Calculated properties

1. trigonal Hf2NiCu3Al2 [P3m1, no. 156], W atom occupying a Hf lattice site (14-fold site), 1 in 8: r2SCAN+SOC density of states within about 0.4 eV of the Fermi level 0.394 states/eV per atom
2. monoclinic Ti2V3C4 [C2/m, no. 12]: r²SCAN density of states within about 0.4 eV of the Fermi level 0.418 states/eV per atom
3. monoclinic ordered Sr0.5Ca0.5N2 [C2, no. 5]: HSE density of states within about 0.4 eV of the Fermi level 0.350 states/eV per atom, shear modulus (Hill average) 29.76 GPa, Young's modulus (Hill average) 76.71 GPa, Poisson's ratio (Hill average) 0.289
4. trigonal Ti9MnGe7 [P3, no. 143], close pair: r²SCAN density of states within about 0.4 eV of the Fermi level 0.611 states/eV per atom, spin polarisation near the Fermi level -0.60 %, net spin moment of the cell 4.51 μB, largest spin moment on one atom 3.602 μB, interaction energy of the pair (negative for attraction) 0.078 eV